First-principles data

r²SCAN gives Y3BiRu4O14 [R-3m] a Pugh's ductility index (B/G) of 2.19, a P-wave velocity V_P of 6.84 km s⁻¹, a sound velocity v_T (shear mode) of 3.64 km s⁻¹, a mean sound speed of 4.07 km s⁻¹, a θ_Debye of 528 K and a minimum lattice thermal conductivity κ_min of 1.5 W/m·K. r²SCAN gives Ba5V3O12F [P6_3/m] a 2p-projected electron count per F site in the occupied bands of 5.8 and a normalized first moment of the occupied F 2p projected density of states about the VBM of -2.15 eV. r²SCAN gives Zr5Ni [P4/mmm] a hyperbolic spectral bandwidth Δ(ħω) of 0.00 eV and a mean imaginary dielectric constant ε₂ due to interband transitions at wavelengths of 800 to 2500 nm of 59. r²SCAN predicts that NbVCu2Si4 [P4mm] has an absolute value of the nuclear quadrupole coupling constant of vanadium of 3.58 MHz, a maximum vanadium nuclear quadrupole resonance (NQR) frequency of 0.768 MHz, a principal component of the electric field gradient at the copper site of 1.80 ×10²¹ V/m², a Cu quadrupolar asymmetry parameter η_Q of 0.03, an absolute value of the nuclear quadrupole coupling constant of copper of 9.55 MHz and a maximum copper nuclear quadrupole resonance (NQR) frequency of 4.78 MHz. r²SCAN predicts that Sc6IrCu5 [Cmmm] has a cell volume per atom of 16.9 A^3/atom. r²SCAN predicts that Rb2InPuO6 [Fm-3m] has a magnitude of the Pu spin magnetic moment with spin-orbit coupling of 1.10 μ_B. r2SCAN+rVV10 predicts that Ba4In2O7 [Cmcm] has a cell volume per atom of 18.7 A^3/atom. r²SCAN gives Ca3Zn4Si4 [Immm] an ε_2^inter(0.5 eV) of 12, an ε_2^inter(0.75 eV) of 14, an ε_2^inter(1 eV) of 13, an ε_2^inter(1.25 eV) of 14, an ε_2^inter(1.5 eV) of 16 and an ε_2^inter(2 eV) of 25. GW (G0W0@HSE06) predicts that Ag3AsO4 [P-43n] has a quasi-particle pole strength at the valence band top of 0.78 and a quasiparticle renormalization factor Z at the CBM of 0.84. r2SCAN shifted to the HSE06 gap gives NaLi2US4 [I-4m2] a RI (long-wavelength limit) of 2.43, an ε_inf of 5.89, a refractive index at 589 nm of 2.67, a long-wavelength refractive-index anisotropy of 0.130, an optical birefringence at 589 nm of 0.111 and a direct absorption onset at α = 1 μm⁻¹ of 2.53 eV. r²SCAN gives YMg5Pt2 [Immm] a K_0 of 71 GPa. r²SCAN gives Li3LaAs2 [P-3m1] an n-type DOS effective mass of 0.99 m_0, an effective conduction band density of states (300 K) of 2.5e+19 cm^-3, an energy separation to the next conduction band of 1.42 eV, a hole effective mass of 0.53 m_0, a DOS effective mass m*_DOS (holes) of 1.7 m_0 and an effective valence band density of states (300 K) of 5.6e+19 cm^-3.